Relaxed structures from a DFT study of these cases:
- N on C's site with added H near the interface of nitrided SiO2 on the polar faces of 4H-SiC
- N on C's site near the interface of nitrided SiO2 on the polar faces of 4H-SiC

They can include metastable forms and reference structures, such as a clean host or a free molecule. Learned potentials proposed many of the starting structures, and made any amorphous part.

A periodic cell (C82H4N14O62Si122, charge +1, net moment 1 μB), relaxed in r2SCAN:
284
Lattice="11.0972 0 0 -0.4268 11.089 0 -0.4669 -0.38 26.8402" pbc="T T T"
C 7.987 0.702 0.546
C 2.027 2.059 0.715
C 3.287 7.288 0.693
C 0.209 7.948 0.685
C 10.131 2.939 0.797
C 6.343 6.514 0.754
N 5.006 1.377 0.926
C 1.217 5.058 0.866
N 8.376 8.787 0.889
N 5.407 9.567 0.868
N 2.451 10.25 0.945
N 10.545 10.971 0.9
N 7.096 3.607 0.974
N 4.194 4.284 0.976
N 9.252 5.824 1.009
Si 7.105 10.009 1.249
Si 9.73 1.136 1.304
Si 6.682 1.902 1.348
Si 5.029 7.852 1.274
Si 1.995 8.551 1.328
Si 10.047 9.289 1.291
Si 1.578 0.325 1.356
Si 3.758 2.588 1.358
Si 0.765 3.331 1.423
Si 8.778 4.135 1.427
Si 5.843 4.777 1.433
Si 2.946 5.515 1.424
Si 8.05 7.076 1.399
Si 4.14 10.758 1.357
Si -0.156 6.249 1.463
C 9.686 1.134 3.215
C 6.711 1.856 3.244
C 4.995 7.773 3.197
C 1.994 8.497 3.231
C 10.127 9.239 3.211
C 7.13 10.029 3.186
C 1.579 0.378 3.252
C 3.714 2.591 3.261
C 0.747 3.333 3.295
C 8.833 4.088 3.299
C 5.857 4.828 3.303
C 2.883 5.564 3.296
C -0.117 6.287 3.319
C 7.981 7.057 3.278
C 4.143 10.733 3.25
Si 8.839 10.487 3.839
Si 6.278 0.14 3.873
Si 3.289 0.87 3.886
Si 0.302 1.604 3.881
Si 8.409 2.353 3.884
Si 5.428 3.09 3.895
Si 2.455 3.829 3.909
Si 10.549 4.56 3.918
Si 7.558 5.328 3.917
Si 4.585 6.063 3.9
Si 1.593 6.787 3.904
Si 9.691 7.537 3.899
Si 6.701 8.297 3.853
Si 3.712 9.005 3.856
Si 0.723 9.738 3.867
C 6.277 0.138 5.783
C 3.292 0.874 5.789
C 0.304 1.605 5.782
C 8.414 2.351 5.783
C 5.434 3.094 5.789
C 2.449 3.835 5.799
C 10.551 4.567 5.803
C 7.559 5.324 5.802
C 4.582 6.063 5.793
C 1.59 6.793 5.803
C 9.69 7.535 5.791
C 6.697 8.282 5.769
C 3.713 9.004 5.774
C 0.728 9.736 5.774
C 8.837 10.48 5.752
Si 1.585 0.368 6.389
Si 9.69 1.11 6.384
Si 6.709 1.861 6.409
Si 3.729 2.603 6.405
Si 0.739 3.335 6.404
Si 8.835 4.084 6.401
Si 5.854 4.824 6.415
Si 2.879 5.564 6.41
Si -0.127 6.303 6.402
Si 7.98 7.049 6.41
Si 4.998 7.783 6.408
Si 2.011 8.516 6.411
Si 10.116 9.256 6.399
Si 7.13 9.998 6.397
Si 4.143 10.73 6.399
C 1.591 0.361 8.293
C 9.691 1.107 8.27
C 6.709 1.864 8.306
C 3.734 2.606 8.292
C 0.74 3.335 8.294
C 8.83 4.09 8.28
C 5.849 4.823 8.31
C 2.88 5.566 8.296
C -0.13 6.308 8.285
C 7.982 7.045 8.31
C 4.995 7.779 8.308
C 2.01 8.52 8.335
C 10.118 9.26 8.3
C 7.128 9.996 8.3
C 4.142 10.73 8.318
Si -0.123 -0.107 8.917
Si 7.988 0.63 8.929
Si 5.002 1.377 8.931
Si 2.039 2.082 8.888
Si 10.095 2.84 8.865
Si 7.133 3.596 8.933
Si 4.147 4.332 8.945
Si 1.166 5.095 8.889
Si 9.269 5.806 8.929
Si 6.275 6.546 8.941
Si 0.286 8.021 8.936
Si 8.41 8.771 8.935
Si 5.427 9.492 8.937
Si 2.443 10.239 8.912
Si 3.295 7.279 8.951
C 10.088 2.838 10.719
C -0.114 -0.094 10.819
C 7.99 0.634 10.832
C 4.984 1.365 10.832
C 2.054 2.042 10.758
C 7.137 3.6 10.832
C 1.17 5.102 10.754
C 9.274 5.806 10.837
C 6.273 6.548 10.842
C 0.282 8.02 10.844
C 8.407 8.78 10.834
C 5.401 9.488 10.843
N 2.467 10.241 10.829
C 4.145 4.336 10.859
C 3.277 7.295 10.864
Si 0.734 3.327 11.158
Si 9.707 1.153 11.443
Si 6.704 1.877 11.447
Si 8.866 4.067 11.445
Si 7.989 7.049 11.445
Si 1.571 0.378 11.521
Si 3.705 2.608 11.474
Si 5.866 4.825 11.486
Si 2.843 5.547 11.498
Si -0.118 6.269 11.495
Si 4.99 7.752 11.503
Si 1.971 8.49 11.496
Si 10.111 9.282 11.483
Si 7.12 10.004 11.46
Si 4.169 10.739 11.46
H 0.774 9.809 12.189
C 0.737 3.332 12.883
C 9.726 1.173 13.342
C 6.682 1.889 13.313
C 7.998 7.061 13.309
C 7.104 10.013 13.345
C 4.12 10.716 13.335
C 3.692 2.62 13.379
C 8.901 4.053 13.365
C 5.905 4.837 13.401
C 2.827 5.509 13.434
C -0.126 6.258 13.449
C 4.971 7.727 13.424
C 1.982 8.49 13.38
C 10.098 9.314 13.407
C 1.601 0.432 13.522
Si 0.351 1.852 13.912
Si 8.404 2.362 13.938
Si 2.214 3.741 13.902
Si -0.376 4.388 13.911
Si 7.663 5.334 13.939
Si 3.694 8.986 13.943
Si 6.255 0.168 13.95
Si 3.341 0.904 14.021
Si 5.427 3.135 14.006
Si 9.672 7.582 13.976
Si 6.702 8.267 13.985
Si 8.795 10.559 13.961
Si 4.554 5.965 14.07
Si 1.567 6.725 14.102
Si 0.712 9.749 14.104
C 0.737 3.309 15.207
H 6.713 8.266 15.465
O 3.643 0.969 15.639
O 8.384 2.189 15.575
O 7.955 5.457 15.55
O 3.482 8.957 15.56
O 8.546 10.74 15.592
N 6.293 0.41 15.691
O 4.549 5.682 15.706
N 9.506 7.781 15.684
N 5.378 3.108 15.762
N 0.739 9.432 15.841
N 1.636 6.803 15.871
Si 7.915 0.754 16.211
Si 5.059 1.471 16.311
H 0.719 3.279 16.296
Si 2.138 8.442 16.32
Si 8.986 6.325 16.452
O 10.362 5.45 16.705
Si -0.624 8.782 16.722
Si 5.013 4.501 16.752
Si 0.614 6.258 17.197
O 6.128 5.181 17.721
O 0.035 7.689 17.736
O 7.898 0.867 17.786
O 3.915 3.932 17.84
O 8.221 6.783 17.767
O 2.609 8.414 17.839
O 9.76 9.701 17.84
O 4.906 1.52 17.923
Si 6.873 6.356 18.544
O 1.165 5.656 18.615
O 5.95 7.678 18.706
O 0.274 0.661 18.845
Si 3.994 2.592 18.771
O 2.513 1.989 18.973
Si 10.007 10.477 19.237
Si 7.612 0.385 19.298
O 6.017 10.343 19.341
Si 2.468 8.854 19.378
O 2.066 10.419 19.364
Si 1.72 0.741 19.581
O 8.994 -0.247 19.8
Si 5.532 8.838 19.764
O 7.438 5.809 19.946
Si 0.685 6.371 20.04
O 3.942 8.78 20.02
O 10.145 6.211 20.119
O 1.428 7.835 20.1
O 7.41 1.739 20.15
O 4.629 2.812 20.228
O -0.379 9.809 20.569
Si 8.808 5.521 20.764
O 8.928 3.894 20.879
O 1.427 0.857 21.183
O 6.231 8.444 21.158
Si 7.918 2.712 21.357
O 1.198 5.644 21.397
Si 5.128 2.618 21.753
Si 0.211 10.669 21.841
O 6.547 3.386 21.919
O 5.435 1.073 22.157
O 8.577 6.149 22.225
O 7.594 10.425 22.168
O 8.651 1.836 22.509
Si 6.606 9.205 22.518
O 10.527 0.045 22.782
O 3.979 3.12 22.756
O 1.261 9.895 22.804
Si 8.971 0.326 23.009
Si 1.297 5.779 23.001
O 5.307 9.808 23.259
O 2.354 6.919 23.443
Si 5.276 0.237 23.536
Si 7.73 6.612 23.499
O 7.337 8.166 23.471
O 1.829 4.372 23.562
O 6.397 5.705 23.664
O -0.097 6.131 23.731
O 3.714 0.225 23.871
Si 3.184 3.66 24.044
Si 2.036 10.352 24.161
O 8.623 0.01 24.577
O 4.592 7.316 24.707
O 6.135 0.87 24.78
O 4.202 4.677 24.787
Si 5.299 5.858 24.829
O 8.635 6.527 24.817
Si 2.994 7.521 24.79
O 2.575 9.055 24.938
O 1.504 0.124 25.13
O 2.651 2.53 25.074
Si 10.128 6.05 25.091
O -0.055 2.153 25.207
O 8.267 2.37 25.351
Si 7.598 0.868 25.509
O 9.99 4.467 25.462
Si 1.423 1.648 25.676
Si 9.735 2.91 25.815
O 2.523 6.697 26.12
O -0.285 7.143 26.119
O 6.137 5.855 26.208
H 0.794 4.684 26.616

A periodic cell (C82H4N14O62Si122, charge +1, net moment 1 μB), relaxed in r2SCAN:
284
Lattice="11.0972 0 0 -0.4268 11.089 0 -0.4669 -0.38 26.8402" pbc="T T T"
C 7.989 0.702 0.54
C 2.029 2.058 0.71
C 6.346 6.514 0.747
C 3.29 7.288 0.686
C 0.212 7.947 0.679
C 10.133 2.939 0.791
N 5.01 1.376 0.92
C 1.219 5.056 0.859
N 8.379 8.786 0.883
N 5.41 9.566 0.861
N 2.454 10.249 0.938
N 10.547 10.97 0.894
N 7.099 3.606 0.968
N 4.197 4.283 0.969
N 9.255 5.822 1.003
Si 7.108 10.008 1.243
Si 9.733 1.135 1.298
Si 6.685 1.9 1.343
Si 5.032 7.852 1.267
Si 1.998 8.55 1.322
Si 10.051 9.288 1.285
Si 1.581 0.324 1.351
Si 3.761 2.587 1.352
Si 0.767 3.33 1.417
Si 8.782 4.134 1.422
Si 5.847 4.775 1.425
Si 2.949 5.514 1.416
Si 8.054 7.075 1.393
Si 4.144 10.757 1.351
Si -0.153 6.248 1.456
C 1.583 0.376 3.246
C 9.689 1.132 3.209
C 6.715 1.854 3.24
C 4.999 7.771 3.19
C 1.998 8.496 3.225
C 10.131 9.238 3.205
C 7.134 10.028 3.18
C 4.147 10.732 3.245
C 3.718 2.589 3.254
C 0.75 3.331 3.288
C 8.837 4.086 3.294
C 5.862 4.826 3.296
C 2.887 5.562 3.288
C -0.113 6.286 3.312
C 7.986 7.055 3.272
Si 6.706 8.296 3.846
Si 3.716 9.004 3.85
Si 8.843 10.486 3.835
Si 6.281 0.138 3.868
Si 3.292 0.868 3.88
Si 0.306 1.602 3.876
Si 8.413 2.351 3.88
Si 5.432 3.088 3.888
Si 2.458 3.826 3.9
Si 10.553 4.559 3.913
Si 7.563 5.327 3.91
Si 4.59 6.061 3.891
Si 1.597 6.785 3.897
Si 9.695 7.536 3.894
Si 0.727 9.737 3.863
C 8.842 10.479 5.749
C 6.28 0.135 5.78
C 3.296 0.871 5.784
C 0.308 1.603 5.778
C 8.419 2.349 5.78
C 5.438 3.092 5.782
C 2.453 3.831 5.788
C 10.556 4.567 5.798
C 7.565 5.323 5.796
C 4.588 6.061 5.783
C 1.595 6.79 5.796
C 9.696 7.535 5.787
C 6.704 8.281 5.76
C 3.718 9.001 5.767
C 0.733 9.734 5.77
Si 1.589 0.367 6.386
Si 9.695 1.107 6.384
Si 6.713 1.859 6.403
Si 3.734 2.6 6.396
Si 0.744 3.334 6.397
Si 8.84 4.083 6.396
Si 5.86 4.823 6.407
Si 2.884 5.558 6.396
Si -0.122 6.302 6.399
Si 7.987 7.048 6.406
Si 5.007 7.78 6.396
Si 2.015 8.513 6.404
Si 10.121 9.256 6.397
Si 7.135 9.995 6.393
Si 4.145 10.726 6.394
C 1.595 0.359 8.292
C 9.697 1.102 8.271
C 6.712 1.861 8.3
C 3.739 2.602 8.283
C 0.745 3.335 8.286
C 8.836 4.089 8.274
C 5.857 4.821 8.302
C 2.886 5.556 8.279
C -0.123 6.309 8.284
C 7.992 7.046 8.307
C 5.008 7.774 8.292
C 2.017 8.512 8.331
C 10.124 9.261 8.3
C 7.133 9.992 8.295
C 4.141 10.724 8.317
Si -0.116 -0.109 8.928
Si 7.991 0.627 8.923
Si 5.005 1.372 8.923
Si 2.043 2.084 8.88
Si 10.1 2.839 8.859
Si 7.139 3.594 8.926
Si 4.156 4.327 8.934
Si 1.174 5.095 8.881
Si 9.276 5.806 8.926
Si 6.287 6.544 8.934
Si 3.313 7.264 8.922
Si 0.289 8.022 8.938
Si 8.419 8.772 8.937
Si 5.43 9.487 8.929
Si 2.439 10.233 8.908
C 2.058 2.05 10.749
C 10.092 2.839 10.71
C 1.178 5.105 10.747
C -0.087 -0.099 10.842
C 7.991 0.631 10.822
C 4.982 1.355 10.822
C 7.143 3.597 10.825
C 4.158 4.327 10.847
C 9.285 5.809 10.833
C 6.292 6.546 10.837
C 3.313 7.261 10.819
C 8.423 8.788 10.841
C 5.398 9.482 10.834
C 0.296 8.04 10.856
N 2.434 10.217 10.851
Si 0.733 3.333 11.155
Si 9.706 1.155 11.435
Si 6.705 1.874 11.438
Si 8.873 4.069 11.439
Si 8.006 7.054 11.447
Si 2.018 8.434 11.424
Si 1.58 0.406 11.512
Si 3.712 2.605 11.463
Si 5.876 4.824 11.479
Si 2.856 5.53 11.486
Si -0.109 6.278 11.494
Si 5.006 7.743 11.492
Si 10.125 9.297 11.509
Si 7.117 10.006 11.454
Si 4.16 10.732 11.454
C 0.726 3.348 12.879
C 9.696 1.194 13.322
C 6.671 1.893 13.304
C 8.019 7.074 13.313
C 2.108 8.345 13.26
C 7.071 10.022 13.335
C 4.107 10.714 13.323
C 3.695 2.614 13.364
C 8.902 4.064 13.359
C 5.914 4.838 13.394
C 2.843 5.479 13.428
C -0.118 6.275 13.446
C 4.992 7.719 13.419
C 10.073 9.358 13.421
C 1.608 0.472 13.455
H 1.333 9.058 13.526
Si 6.23 0.175 13.942
Si 0.325 1.868 13.922
Si 8.389 2.376 13.929
Si 2.216 3.727 13.89
Si -0.376 4.404 13.906
Si 7.67 5.344 13.931
Si 3.717 8.977 13.918
Si 3.332 0.904 14
Si 5.421 3.139 13.996
Si 9.693 7.614 13.988
Si 6.712 8.27 13.98
Si 8.741 10.587 13.964
Si 4.563 5.96 14.064
Si 1.59 6.697 14.079
Si 0.222 10.328 14.484
C 0.741 3.317 15.203
O 7.954 5.448 15.546
H 6.717 8.273 15.46
O 3.423 9.015 15.52
O 3.597 0.979 15.625
O 8.355 2.197 15.566
O 8.45 10.73 15.595
N 6.245 0.424 15.682
O 4.551 5.695 15.704
N 9.505 7.774 15.7
N 5.35 3.115 15.754
N 1.617 6.844 15.851
N 0.684 9.485 15.932
Si 7.86 0.773 16.21
Si 5.013 1.481 16.3
H 0.726 3.285 16.292
Si 2.106 8.483 16.3
Si 8.992 6.304 16.445
Si 5.002 4.508 16.748
O 10.377 5.442 16.689
Si 10.423 8.758 16.784
Si 0.621 6.26 17.187
O 6.123 5.177 17.719
O 7.856 0.891 17.784
O 3.9 3.944 17.837
O 8.242 6.746 17.772
O 0.027 7.671 17.762
O 2.591 8.446 17.816
O 4.87 1.525 17.912
O 9.666 9.649 17.892
Si 6.882 6.345 18.541
O 1.179 5.652 18.602
O 5.981 7.683 18.691
O 0.3 0.601 18.787
Si 3.973 2.603 18.767
O 2.492 1.996 18.967
Si 9.988 10.477 19.246
Si 7.6 0.417 19.302
Si 2.479 8.854 19.368
O 6.039 10.34 19.351
O 2.097 10.424 19.403
Si 1.718 0.731 19.568
O 9.01 -0.142 19.815
Si 5.55 8.832 19.755
O 7.437 5.805 19.949
Si 0.692 6.368 20.028
O 3.959 8.756 19.99
O 7.365 1.769 20.147
O 10.151 6.202 20.112
O 1.438 7.832 20.088
O 4.61 2.82 20.223
O -0.402 9.803 20.574
Si 8.811 5.523 20.764
O 8.922 3.896 20.888
O 1.383 0.87 21.16
O 6.23 8.431 21.157
Si 7.898 2.724 21.358
O 1.204 5.645 21.388
Si 5.115 2.626 21.746
Si 0.194 10.677 21.835
O 6.529 3.404 21.921
O 7.593 10.418 22.15
O 5.43 1.082 22.152
O 8.581 6.163 22.219
O 8.626 1.834 22.502
Si 6.602 9.203 22.512
O 3.963 3.121 22.749
O 10.516 0.052 22.783
O 1.257 9.911 22.79
Si 8.957 0.326 22.998
Si 1.296 5.782 22.994
O 5.304 9.816 23.248
O 2.355 6.92 23.434
Si 5.272 0.244 23.529
Si 7.731 6.619 23.495
O 7.333 8.171 23.473
O 1.821 4.376 23.563
O 6.4 5.71 23.658
O -0.098 6.137 23.721
O 3.711 0.23 23.863
Si 3.179 3.665 24.041
Si 2.032 10.357 24.15
O 8.605 0.005 24.564
O 4.593 7.319 24.699
O 6.128 0.875 24.776
O 4.201 4.681 24.777
Si 5.3 5.862 24.821
O 8.636 6.532 24.812
Si 2.994 7.524 24.782
O 2.571 9.058 24.923
O 1.503 0.126 25.124
O 2.651 2.533 25.072
Si 10.129 6.052 25.084
O -0.054 2.155 25.201
O 8.269 2.368 25.343
Si 7.593 0.868 25.503
O 9.989 4.469 25.453
Si 1.423 1.65 25.672
Si 9.735 2.911 25.808
O 2.524 6.701 26.112
O -0.282 7.143 26.113
O 6.138 5.856 26.2
H 0.796 4.681 26.608

A periodic cell (C82H4N14O62Si122, charge +2), relaxed in r2SCAN:
284
Lattice="11.0972 0 0 -0.4268 11.089 0 -0.4669 -0.38 26.8402" pbc="T T T"
C 7.988 0.702 0.542
C 2.029 2.058 0.711
C 6.346 6.514 0.748
C 3.289 7.289 0.687
C 0.212 7.948 0.681
C 10.132 2.939 0.792
N 5.009 1.377 0.923
C 1.219 5.057 0.861
N 8.378 8.787 0.885
N 5.41 9.567 0.863
N 2.454 10.25 0.941
N 10.547 10.971 0.896
N 7.099 3.606 0.971
N 4.197 4.283 0.971
N 9.255 5.823 1.006
Si 7.108 10.009 1.24
Si 1.58 0.325 1.349
Si 9.732 1.136 1.297
Si 6.685 1.901 1.342
Si 3.76 2.587 1.349
Si 5.032 7.852 1.264
Si 1.997 8.551 1.32
Si 10.05 9.289 1.283
Si 4.143 10.758 1.349
Si 0.766 3.33 1.415
Si 8.781 4.134 1.421
Si 5.846 4.776 1.424
Si 2.948 5.514 1.414
Si 8.053 7.076 1.392
Si -0.154 6.248 1.456
C 1.582 0.377 3.248
C 9.688 1.133 3.212
C 6.714 1.855 3.242
C 4.999 7.772 3.191
C 1.997 8.497 3.227
C 10.13 9.238 3.207
C 7.133 10.028 3.182
C 4.146 10.732 3.246
C 3.717 2.59 3.256
C 0.749 3.332 3.29
C 8.836 4.087 3.296
C 5.861 4.827 3.298
C 2.886 5.563 3.291
C -0.114 6.286 3.315
C 7.985 7.056 3.274
Si 6.705 8.297 3.843
Si 3.715 9.004 3.846
Si 8.841 10.486 3.832
Si 6.281 0.139 3.865
Si 3.291 0.869 3.877
Si 0.304 1.603 3.873
Si 8.412 2.352 3.878
Si 5.431 3.089 3.886
Si 2.457 3.827 3.898
Si 10.552 4.559 3.911
Si 7.562 5.328 3.908
Si 4.589 6.062 3.888
Si 1.596 6.786 3.894
Si 9.694 7.537 3.891
Si 0.726 9.737 3.859
C 6.279 0.136 5.782
C 3.294 0.872 5.785
C 0.306 1.604 5.78
C 8.418 2.35 5.782
C 5.437 3.092 5.785
C 2.452 3.831 5.791
C 10.555 4.567 5.801
C 7.564 5.324 5.798
C 4.586 6.062 5.785
C 1.593 6.791 5.798
C 9.694 7.536 5.788
C 6.703 8.282 5.762
C 3.717 9.002 5.769
C 0.731 9.735 5.772
C 8.84 10.48 5.751
Si 1.587 0.368 6.377
Si 9.693 1.108 6.379
Si 6.712 1.86 6.4
Si 3.733 2.601 6.393
Si 0.742 3.334 6.394
Si 8.838 4.084 6.392
Si 5.859 4.823 6.403
Si 2.883 5.559 6.391
Si -0.123 6.303 6.394
Si 7.984 7.049 6.4
Si 5.006 7.781 6.391
Si 2.014 8.514 6.396
Si 10.119 9.257 6.391
Si 7.134 9.996 6.388
Si 4.145 10.727 6.388
C 1.592 0.361 8.292
C 9.695 1.104 8.273
C 6.711 1.862 8.303
C 3.737 2.603 8.287
C 0.744 3.334 8.292
C 8.834 4.089 8.277
C 5.855 4.822 8.305
C 2.885 5.556 8.28
C -0.126 6.309 8.285
C 7.989 7.046 8.309
C 5.007 7.776 8.293
C 2.015 8.513 8.335
C 10.121 9.261 8.302
C 7.131 9.994 8.299
C 4.141 10.726 8.32
Si -0.119 -0.107 8.916
Si 7.99 0.63 8.921
Si 5.004 1.374 8.921
Si 2.043 2.084 8.876
Si 10.097 2.84 8.856
Si 7.137 3.595 8.923
Si 4.154 4.327 8.931
Si 1.172 5.096 8.876
Si 9.273 5.806 8.921
Si 6.283 6.545 8.93
Si 3.314 7.263 8.912
Si 0.286 8.022 8.928
Si 8.414 8.771 8.928
Si 5.429 9.488 8.925
Si 2.438 10.237 8.89
C 10.09 2.838 10.714
C 1.176 5.106 10.747
C -0.091 -0.1 10.841
C 7.993 0.634 10.83
C 4.983 1.359 10.826
C 2.059 2.046 10.755
C 7.14 3.599 10.827
C 9.282 5.81 10.835
C 6.285 6.548 10.839
C 3.315 7.26 10.817
C 8.416 8.785 10.84
C 5.395 9.485 10.838
C 4.154 4.327 10.851
C 0.296 8.04 10.859
N 2.43 10.222 10.865
Si 0.732 3.334 11.145
Si 9.708 1.155 11.434
Si 6.705 1.877 11.439
Si 8.868 4.069 11.436
Si 7.997 7.05 11.441
Si 2.029 8.436 11.388
Si 7.114 10.007 11.45
Si 1.573 0.405 11.495
Si 3.714 2.606 11.464
Si 5.872 4.824 11.478
Si 2.853 5.528 11.482
Si -0.113 6.274 11.486
Si 5.003 7.746 11.489
Si 10.112 9.295 11.475
Si 4.164 10.739 11.454
C 0.733 3.35 12.873
C 9.714 1.185 13.34
C 6.675 1.894 13.308
C 7.997 7.072 13.31
C 2.061 8.358 13.264
H 1.046 8.789 13.254
C 7.077 10.017 13.338
C 4.106 10.725 13.328
C 3.69 2.614 13.372
C 8.9 4.061 13.36
C 5.906 4.841 13.396
C 2.84 5.479 13.43
C -0.124 6.273 13.448
C 4.952 7.731 13.421
C 10.079 9.348 13.417
C 1.592 0.452 13.5
Si 0.325 1.894 13.906
Si 8.391 2.376 13.938
Si 2.217 3.73 13.894
Si -0.383 4.403 13.906
Si 7.66 5.339 13.934
Si 3.693 9.01 13.93
Si 6.24 0.181 13.952
Si 3.344 0.915 14.025
Si 5.424 3.141 14.006
Si 9.665 7.59 13.99
Si 6.69 8.269 13.984
Si 8.739 10.586 13.954
Si 4.556 5.96 14.072
Si 1.585 6.67 14.098
Si 0.476 10.03 14.279
C 0.733 3.316 15.203
O 7.952 5.447 15.545
H 6.696 8.271 15.464
O 3.406 9.024 15.527
O 3.627 0.975 15.64
O 8.374 2.197 15.572
O 8.529 10.749 15.588
N 6.278 0.418 15.689
O 4.543 5.689 15.707
N 9.483 7.778 15.692
N 5.367 3.115 15.759
N 1.62 6.846 15.858
N 0.674 9.482 15.875
Si 7.897 0.768 16.22
Si 5.045 1.482 16.318
H 0.713 3.281 16.291
Si 2.106 8.475 16.324
Si 8.98 6.305 16.453
O 10.374 5.454 16.686
Si 5.009 4.508 16.758
Si 10.402 8.77 16.762
Si 0.612 6.267 17.2
O 6.13 5.187 17.716
O 0.033 7.699 17.735
O 7.885 0.876 17.789
O 3.909 3.94 17.839
O 8.236 6.761 17.774
O 2.583 8.469 17.83
O 4.896 1.53 17.924
O 9.689 9.682 17.869
O 1.171 5.667 18.607
Si 6.879 6.353 18.553
O 5.976 7.689 18.693
O 0.306 0.616 18.791
Si 3.987 2.604 18.781
O 2.506 1.997 18.969
Si 10.001 10.486 19.249
Si 7.608 0.411 19.313
O 6.037 10.345 19.347
Si 2.477 8.867 19.393
O 2.101 10.435 19.413
Si 1.722 0.744 19.582
O 9.013 -0.169 19.817
Si 5.551 8.837 19.764
O 7.44 5.806 19.951
Si 0.69 6.372 20.047
O 3.96 8.759 19.997
O 7.386 1.77 20.145
O 10.15 6.21 20.112
O 1.432 7.838 20.089
O 4.623 2.827 20.231
O -0.384 9.809 20.567
Si 8.813 5.526 20.773
O 8.931 3.9 20.888
O 1.381 0.88 21.169
O 6.238 8.435 21.158
Si 7.911 2.725 21.364
O 1.207 5.646 21.396
Si 5.126 2.629 21.758
Si 0.2 10.678 21.842
O 6.542 3.404 21.924
O 5.438 1.083 22.153
O 8.582 6.169 22.223
O 7.588 10.426 22.154
O 8.642 1.835 22.503
Si 6.603 9.207 22.518
O 10.516 0.039 22.785
O 3.973 3.125 22.756
O 1.267 9.911 22.788
Si 8.96 0.325 23.004
Si 1.301 5.782 23.005
O 5.299 9.814 23.246
O 2.359 6.922 23.438
Si 5.273 0.244 23.53
Si 7.731 6.622 23.502
O 7.336 8.175 23.477
O 1.827 4.374 23.567
O 6.4 5.713 23.66
O -0.096 6.136 23.726
O 3.712 0.235 23.862
Si 3.184 3.665 24.048
Si 2.037 10.359 24.153
O 8.611 0.006 24.569
O 4.596 7.321 24.709
O 6.131 0.873 24.777
O 4.204 4.682 24.786
Si 5.302 5.862 24.825
O 8.637 6.534 24.817
Si 2.998 7.527 24.785
O 2.576 9.061 24.927
O 1.503 0.126 25.124
O 2.654 2.533 25.078
Si 10.13 6.052 25.087
O -0.054 2.155 25.202
O 8.268 2.369 25.346
Si 7.594 0.869 25.503
O 9.989 4.47 25.458
Si 1.424 1.65 25.671
Si 9.735 2.911 25.808
O 2.522 6.704 26.114
O -0.281 7.143 26.116
O 6.143 5.855 26.203
H 0.794 4.682 26.61
